{"compound": "anatase TiO2", "space_group": "I41/amd", "system": "Mg on Ti's site, charge -2, atom: Ti with 6 O at 1.87 to 2.04 Å, 3.0 Å from the defect", "method": "DFT-r2SCAN", "QTAIM atomic charge of Ti in the ground state [e]": 2.32, "Ti Bader charge variation ΔQ with respect to the perfect lattice [e]": -0.01}
{"compound": "Si3N4(0001) (β phase, NH2: 6.0 nm⁻², NH: 6.0 nm⁻²)", "system": "Ti atom (bonded to 4 O, and to N of the surface) of intact adsorbed Ti(OiPr)4, adsorbed at an areal density of 0.67/nm²", "method": "r2SCAN on r2SCAN+rVV10 geometries", "Q_Bader of Ti (ground state) [e]": 2.25}
{"compound": "TiN(001)–monoclinic HfO2(010)–TiN(001) sandwich structure", "system": "Ti atom (bonded to 5 N at 1.97 to 2.15 Å; in the electrode's outer plane) in a stack", "method": "DFT-r2SCAN", "remark": "one small model of the interface; the stack has a lower, rebuilt form", "topological (Bader) charge of Ti in the ground state [e]": 1.81}
{"compound": "TiN(111), with a full layer of F in the places of the next N", "system": "surface Ti atom (bonded to 6 N; 3.6 Å below the surface's top heavy atom; one of 12 alike)", "method": "r2SCAN on r2SCAN+rVV10 geometries", "remark": "an idealized termination", "Q_Bader of Ti (ground state) [e]": 1.75, "QTAIM charge of Ti in the presence of the core hole, including the hole's charge [e]": 1.39}
{"compound": "(010)-oriented monoclinic ZrO2 between two (001)-oriented TiN electrodes with O added at an areal density of 5.5 nm⁻²", "system": "Ti atom (bonded to 1 O at 1.98 Å and 5 N at 2.04 to 2.20 Å; 3.1 Å from the defect's centre; in the electrode's outer plane) at C on O's site (0.8 Å outside the electrode's outer plane) in a stack", "method": "DFT-r2SCAN", "remark": "one small model of the interface; includes a wider rearrangement of the stack; atoms move off their sites", "topological (Bader) charge of Ti in the ground state [e]": 2.05}
{"compound": "gallium(III) antimonide", "space_group": "F-43m", "system": "Ti substituting for Ga at an intrinsic stacking fault (ISF) on (111), charge state +1", "method": "DFT-r2SCAN", "QTAIM charge of Ti in the site adjacent to the fault plane [e]": 1.35, "nearest-neighbour distance of Ti at the site closest to the fault plane [Å]": 2.691, "Bader charge of Ti far from the fault [e]": 1.35, "shortest bond length of Ti in the bulk-like region away from the fault [Å]": 2.692}
{"compound": "cobalt disilicide", "space_group": "Fm-3m", "system": "Ti_Si defect", "method": "DFT-r2SCAN", "partial charge on titanium from Bader analysis [e]": 1.42, "μ(Ti) [Bohr magnetons]": 0.0, "Ω_rel [Å3]": 5.8, "d_min(Ti-Co) [Å]": 2.35, "d_min(Ti-Si) [Å]": 2.69}
{"compound": "bare TiSi2 (001) substrate (C54 phase)", "system": "surface Ti atom (bonded to 8 Si, and to Cl and Mo of the adsorbate; level with the adsorbate-free surface's top heavy atom) beside intact adsorbed MoO2Cl2, adsorbed at an areal density of 0.64/nm²", "method": "r2SCAN on r2SCAN+rVV10 geometries", "remark": "the thin slab distorts; the surface is metastable, as it has a lower form; partly dissociated, with a bond stretched by over 18%; at best metastable, as a reacted form is lower", "Q_Bader of Ti (ground state) [e]": 1.34, "QTAIM charge of Ti in the presence of the core hole, including the hole's charge [e]": 0.93}
{"compound": "pristine TiC(100)", "system": "surface Ti atom (bonded to 5 C; 0.1 Å below the surface's top heavy atom; one of 13 alike)", "method": "r2SCAN on r2SCAN+rVV10 geometries", "Q_Bader of Ti (ground state) [e]": 1.74, "QTAIM charge of Ti in the presence of the core hole, including the hole's charge [e]": 1.42}
{"compound": "tungsten silicide", "space_group": "I4/mmm", "system": "Ti_Si defect", "method": "DFT-r2SCAN", "partial charge on titanium from Bader analysis [e]": 1.33, "μ(Ti) [Bohr magnetons]": 0.0, "Ω_rel [Å3]": 5.6, "d_min(Ti-Si) [Å]": 2.60, "d_min(Ti-W) [Å]": 2.63}
{"compound": "Ti-for-W substitution in amorphous W4N", "system": "site-averaged", "method": "DFT-r2SCAN", "remark": "a learned potential made the glass", "Bader partial charge of titanium [e]": 1.31, "Bader region volume of the Ti atom [Å3]": 9.7, "Ti magmom [Bohr magnetons]": 0.0, "shortest interatomic distance from Ti [Å]": 2.34}
{"compound": "W2N", "space_group": "I41/amd", "system": "Ti migration by the vacancy mechanism, on W's site, paired with a vacancy of W", "method": "DFT-r2SCAN", "q_Bader(Ti) at the transition state [e]": 1.41, "magnetic moment of Ti at the transition state [Bohr magnetons]": 0.0, "saddle-point relaxation volume [Å3]": 1.6, "shortest Ti–N separation in the transition-state geometry [Å]": 1.99, "shortest Ti–W separation in the transition-state geometry [Å]": 2.49}